DFT results

Q: What does r2SCAN give for a neutral vacant Mg site in orthorhombic CdMgSTe (I212121, No. 24) (32-atom cell, μi = μi(pure element))?
A: The E_form is 4.67 eV.

Task: estimate the PBEsol result for hexagonal AuIr2Mg3Y3 (P-62m, No. 189).
Answer: bulk modulus K 93 GPa

Q: What does HSE06 give for the (11-20) surface plane of hexagonal LuO6ScY2 (P-6m2, No. 187) (t_film = 3.6 Å)?
A: The ionization potential (IP) is 6.28 eV.

Q: What does vdW-DF2 give for a neutral Ti antisite on the Al site (next to 3 Al, 2 Mo and 7 Ti) in monoclinic Al3MoTi4 (Cm, No. 8) (supercell of 32 atoms)?
A: The electronic density of states near the Fermi level (within about 0.4 eV) is 0.943 states/eV per atom.